First-principles data

[HSEsol] SrPd2Si2 (100) surface (space group I4/mmm, tetragonal), 4.3 Å slab: work function = 3.54 eV
[HSE06] Bi2SbTe (11-20) surface (space group R-3m, rhombohedral), 11.5 Å slab (remark: doubtful): work function = 4.27 eV
[optB88-vdW] LaPtPdIn (11-20) surface (space group P-6m2, hexagonal), 6.9 Å slab: work function = 3.71 eV
[HSEsol] Ti2Rh3Cu, (10-10) film, about 7 Å thick ({211} on the underlying cubic axes), with Mn for the outermost Cu: work function = 3.88 eV
[r2SCAN] Pd2Au6Al, film with its surfaces parallel to the (100) planes, about 14 Å thick, orientation given in the ordered crystal's axes, with silver in place of the outermost gold: work function = 4.45 eV
[HSE06] Ba3Sr (space group Cmcm), (001) surface, 13.7 Å film: work function = 2.41 eV
[HSE06] MoNi2Zn (110) surface (space group P4/mmm, tetragonal), 11.1 Å slab: work function = 4.28 eV
[PBEsol] NbO-type tungsten mononitride (110) surface, 3.9 Å slab: work function = 3.89 eV; vs measured: WN (phase not stated): work function = 5 eV (capacitor top electrode material)
[r2SCAN+SOC] ZrTa2WC4 (space group I-4m2), (100) surface, 4.5 Å film: work function = 3.09 eV
[PBEsol] Rh2Pt (110) surface (space group I4/mmm, tetragonal), 9.5 Å slab: work function = 5.40 eV
[r2SCAN] TaNb2Si2 (100) surface (space group P4/mbm, tetragonal), 13.4 Å slab: work function = 4.29 eV
[HSE06] Pd2NiSb6 (space group P-31m), (10-10) surface, 22.9 Å film: work function = 4.71 eV
[optB86b-vdW] Nb2CoAl3 (10-10) surface (space group P63/mmc, hexagonal), 13.3 Å slab: work function = 4.12 eV
[r2SCAN+rVV10] CaScTaIr2 (100) surface (space group I-4m2, tetragonal), 6.5 Å slab: work function = 3.84 eV
[HSE06] ScFeAl2 (110) surface (space group P4/mmm, tetragonal), 4.1 Å slab (remark: doubtful): work function = 3.55 eV
[PBEsol] AuAg (001) surface (space group Pmma, orthorhombic), 15.0 Å slab: work function = 5.09 eV
[r2SCAN] VPtSe3Te (space group Pm, monoclinic), free-standing 2D crystal, 2L (remark: doubtful): work function = 5.37 eV
[HSE06] Y5Cu4Al (110) surface (space group P4/mmm, tetragonal), 4.9 Å slab: work function = 3.19 eV
[rev-vdW-DF2] ScHfIrCu (space group F-43m), (110) surface, 11.4 Å film: work function = 4.07 eV
[PBEsol] Co2AgAl (11-20) surface (space group P3m1, trigonal), 4.0 Å slab: work function = 4.37 eV
[r2SCAN] CaNiRuGe2 (space group I-4m2), (100) surface, 8.0 Å film: work function = 4.16 eV
[LDA] Nb5Pd4As4, (110) film, about 7 Å thick, with Au for the outermost Pd: work function = 5.00 eV
[r2SCAN+D3(BJ)] Sc3CP (space group Cmcm), (110) surface, 10.0 Å film: work function = 3.41 eV
[HSE06+D3(BJ)] V2CAs2 (space group R-3m, rhombohedral), free-standing 2D crystal, layer number N = 1: work function = 5.14 eV